Simulation summary

HSE06 predicts that In4Se3S2 [P21/m] has a computed smallest valence-to-conduction band separation at the same k-point of 1.25 eV.
r2SCAN predicts that Nb₅Si₄ [P4₁2₁2, no. 92] has a mean atomic volume of 15.8 A^3/atom.
r2SCAN+rVV10 predicts that AgGaTe2 [I-42d] has a mass per unit volume of 5.96 g/cm³, an energy above the lowest-energy combination of other phases of -25 meV atom⁻¹ and an E_coh of 3.10 eV per atom. Experiment gives it a density of 6.05 g/cm³ (chalcopyrite, X-ray) and a cohesive energy of 2.81 eV per atom (mass spectrometry).
r2SCAN predicts that Sr₈HfZr₇O₂₄(021) [P1̄, no. 2] has a γ_surf of 1.34 J/m^2.